## LiAlH₄ (lithium aluminum hydride) [P2/c, monoclinic]
HSE results
computed E_g: 4.39 eV

## ScHg2Sn [Cmcm]
HSE results
computed E_g: 0.00 eV

## Ba13Nb6Mo10O48 [C2]
GGA-PBEsol results
computed E_g: 0.00 eV

## Ba₃La₂Sb₄ (barium lanthanum antimonide) [I4/mmm, tetragonal]
r²SCAN results
computed E_g: 0.00 eV